Computed values

According to r2SCAN+rVV10, the reaction PH2C(CH3)3(g) → PHC(CH3)3* + H* (dissociative adsorption; PHC(CH3)3 goes to the In atom and H to the P atom) at two top atoms that surface each other across a trough (bare In and bare P) on clean (110) surface of InP (lateral cell size 1.47 nm²) (remark: charges from the smooth valence density) has a Bader charge of the reacting In atom at the transition state of 0.88 e and a Bader charge of the reacting H atom at the transition state of 0.01 e.